DFT results

## Mg4Mo2O9 [C2/c]
r2SCAN+U results
hole effective mass at 26° from the a axis: 11 m_0
effective hole mass parallel to b: 14 m_0
hole mass 6° off [101]: 24 m_0

## PrAuBi2 [P4/nmm]
r2SCAN+rVV10 results
5d-projected electron count per Pr site in the occupied bands: 2.3
band center ε_5d − E$_F$ of occupied Pr states: -2.57 eV
5d-projected electron count per Au site in the occupied bands: 9.7
band center ε_5d − E$_F$ of occupied Au states: -4.73 eV
6s-projected electron count per Bi site in the occupied bands: 1.8
band center ε_6s − E$_F$ of occupied Bi states: -11.11 eV